DFT results

compound	symmetry	system	theory	remark	result
orthorhombic Ru6V5Mg(001) slab	Immm, orthorhombic	film 6.3 angstroms in thickness	HSE12s	-	WF 4.99 eV
Sr3Al2SnO9	P-3m1	neutral O interstitial, 45-atom cell	r2SCAN meta-GGA	-	mean density of states in a window of roughly ±0.4 eV centred on EF 0.513 states/eV per atom
tetragonal TlKTe2	I4/mcm, tetragonal	Te-site Sb, 1 out of 16	optB86b-vdW	-	net spin magnetic moment per cell 1 μ_B; highest spin moment of any atom 0.258 μ_B
monoclinic Cd3Mg2S3Te2	Cm, monoclinic	S-site Sb (site 2 of 3), 1 out of 9	r2SCAN meta-GGA	-	energy of substitution 2.42 eV
tetragonal Ni4MgAs2(001) slab	P42/mnm, tetragonal	film 7.3 angstroms in thickness	DFT (PBEsol)	-	mean density of states in a window of roughly ±0.2 eV centred on EF 0.913 states/eV per atom
hcp ruthenium	P63/mmc, hexagonal	neutral H in an interstitial position, 36 atoms per supercell, pure elements as reference	DFT (PBEsol)	-	formation energy E_f 0.15 eV
Nb4GaC3	P63/mmc	Hf substituting for Nb (3-fold site), 4.17% Hf	DFT (PBEsol)	-	mean density of states in a window of roughly ±0.4 eV centred on EF 0.271 states/eV per atom
triclinic Al2Ga5InSb8	P1, triclinic	neutral Sb vacancy (site 2 of 8), 32 atoms per supercell, pure elements as reference	vdW-DF3-opt2	doubtful: it includes the strain energy of another functional's geometry	formation energy E_f 1.87 eV
monoclinic Ag5Au7(010) slab	C2/m, monoclinic	film 4.3 angstroms in thickness	HSE06 hybrid DFT	-	computed band gap Eg 0.00 eV
trigonal CdKSbCl6	P312, trigonal	-	HSE06 hybrid DFT	-	heat of formation -1.29 eV/atom
monoclinic Co2VNbGe2	Pm, monoclinic	-	r2SCAN+rVV10	-	computed max. energy gap near EF 0.937 eV; computed energy separation between the highest filled and lowest empty states 0.937 eV
ZnYMgCa	-	thin (110)-oriented layer, ≈10-Å-thick layer	r2SCAN meta-GGA	-	WF 3.19 eV
orthorhombic IrNiCuS4	Imma, orthorhombic	neutral Cu vacancy, 28 atoms per supercell, pure elements as reference	HSE06 hybrid DFT	doubtful: it includes the strain energy of another functional's geometry	formation energy E_f 1.46 eV
tetragonal InAu2Lu2(100) slab	P4/mbm, tetragonal	film 7.7 angstroms in thickness	DFT (PBEsol)	-	computed band gap Eg 0.00 eV
hexagonal Co3Nb4	P6/mmm, hexagonal	-	PET-OMat-S (machine-learned potential)	-	stiffness matrix element C44 58.49 GPa; maximum phonon frequency at Γ (simulation cell) 362.6 cm^-1; ν (Hill average) 0.300; longitudinal wave velocity of the polycrystalline aggregate 5.862 km s⁻¹; polycrystalline transverse sound velocity 3.132 km s⁻¹; Debye temperature (elastic) 424.5 K
Sr8RuIrO12	R-3	-	r2SCAN meta-GGA	-	calculated density 6.008 g cm⁻³; average nearest-neighbour interatomic distance 2.232 Å; lattice parameter a 9.753 Å; unit cell dimension c 11.94 Å; average distance d_avg from Ir to the 6 nearest atoms 2.116 Å; average distance d_avg from Ru to the 6 nearest atoms 1.999 Å